DFT results

Zr/Ag(100), single adatom at a close-packed step was studied in RPBE (remark: the same calculation in r2SCAN+rVV10 missed its lab check on barriers; the adatom is metastable, as it's lower once it enters or rearranges the surface; functionals disagree on its spin), where its activation energy for adatom hopping along the foot of the step equals 0.328 eV, its E_a for step descent by hopping (initial state at the upper step edge) equals 1.023 eV and its step-edge exchange barrier for downward transport, referenced to the adatom at the upper edge equals 0.097 eV. Within r2SCAN meta-GGA, C trapped at a vacancy of B in ZrB2 (space group P6/mmm) (C next to 3 B) (remark: rough, from a coarse k-mesh) is found to have a V_rel of -2.6 Å^3. Dissolved Os in TiSi (space group Pnma) (rich limits set by the pure elements or spontaneous vacancies, ignoring other compounds) was studied in RPBE on r²SCAN geometries (remark: the same calculation in r2SCAN missed its lab check), where its activation energy for Ti-vacancy-mediated diffusion at equilibrium under Ti-rich conditions, referenced to the most stable site equals 7.57 eV and its activation energy for Ti-vacancy-mediated diffusion at equilibrium under Si-rich conditions, referenced to the most stable site equals 4.21 eV. Within r²SCAN+rVV10, one He atom in SiOₓ glass (x = 1.5, simulated as Si₄₄O₆₆) (guest stationary in the most stable position of one cell, its centre 3.02 Å from the nearest atom of the empty glass, nearest guest–host pair He–O at 3.03 Å) (remark: the glass is a bond-switching model) is found to have a net atomic charge on He (Bader) of -0.01 e, a maximum host-atom displacement of 0.02 angstrom and a strain energy stored in the glass of 0.00 eV.